α-cristobalite SiO2(101) slab with 4.9 Si-H terminations per nm² of surface, reaction Si-H* + aniline → Si-NHPh* + H2, supercell area 1.63 nm², p_gas = 10 Pa
functional: transition-state theory on optB88-vdW//r²SCAN+rVV10
remark: not checked against measurements
log10 of the rate constant of desorption of the gaseous product in s⁻¹ (250 °C): 11.8